MnCr2Se6(40-1) surface in C2/m, top layer Se, then Se, Mn, Se and Cr
functional: r²SCAN+rVV10
work function Φ: 5.9 eV

Ba2GdNbO6 double perovskite(110) surface in I4/m, top layer O, then 2 Ba, from the bulk band edges
functional: DFT-r2SCAN
ionisation energy: 4.0 eV